DFT results

Formula & Space group & Theory & Result \\
\hline
cubic Cs$_2$NaLuH$_6$ & Fm$\bar{3}$m & PBE & theoretical density 3.99 g/cm3; cohesive energy 2.31 eV atom⁻¹ \\
antiperovskite Fe$_3$SnN & - & r2SCAN & average volume per atom 12 Å³ per atom \\
CaEuP2 & P-62m & r2SCAN+rVV10 & K$_0$ 56 GPa \\
Sr2AuBi & Fm-3m & PBE & formation energy -0.9 eV atom⁻¹ \\
Hg3AlAsTe3 & R3m & r2SCAN+rVV10 & theoretical density 7.17 g/cm3; energy relative to competing phases 52 meV atom⁻¹; cohesive energy 2.29 eV atom⁻¹ \\
orthorhombic Cs$_2$AuTaS$_4$ & Fddd & HSEsol & calculated direct gap E$_g$^dir 3.35 eV; calculated E$_{gap}$ with SO coupling 3.07 eV; theoretical density 5.06 g/cm3; energy relative to competing phases -4 meV atom⁻¹ \\
orthorhombic V$_3$BN & Cmcm & r2SCAN & formation energy -0.9 eV atom⁻¹ \\
NH4SiCl3 & R3c & r2SCAN+D4 & average volume per atom 17 Å³ per atom \\